Simulation summary

hybrid DFT (HSE06) gives HfTa<sub>2</sub>Si<sub>2</sub> [P4/mbm] a calculated band gap of 0.00 eV.
DFT-PBEsol gives the Mg<sub>3</sub>Ir<sub>2</sub>Ag(110) surface [P4/mmm] (film thickness 11.2 Å) a work function of 4.41 eV.